DFT results

crystal & system & theory & Sr-N distance to the leaving ligand in the reactant [Å] & total Wiberg-Mayer bond order to the leaving ligand & Bader charge on the leaving ligand in the reactant [e] & electronic dissociation energy to unrelaxed fragments [kJ/mol] \\
\hline
gas-phase reaction Sr(triaz)2 → Sr(triaz) + triaz & triaz: 1,3-diisopropyltriazenido & PBE0-D3(BJ) & 2.489 & 0.40 & -0.82 & 414 \\